{"formula": "a-InGaZnO₄ model prepared by cooling at 3 K/ps", "case": "O atom (bonded to 2 In and 2 Zn; 3.62 Å from the defect) at an O vacancy holding one H (charge +1; as H on metal; the missing O was bonded to 2 Ga and 1 Zn; nearest metals Ga at 1.8 Å, Ga at 2.0 Å, Zn at 2.7 Å, Zn at 2.9 Å and Zn at 3.2 Å)", "xc": "HSE06 on r2SCAN geometries", "remark": "such values missed their lab check; a learned potential made the glass", "¹⁷O quadrupole coupling constant (C_Q) [MHz]": -1.56}